Calculated properties

* amorphous InGaZnO4 of low density (5.53 g/cm³), O atom (bonded to 1 Ga and 3 Zn at 1.93 to 2.36 Å), defect-free, quenched sample 5: DFT (r2SCAN) (remark: such values missed their lab check; a learned potential made the glass) C_Q(¹⁷O) 3.63 MHz, EFG asymmetry parameter η 0.14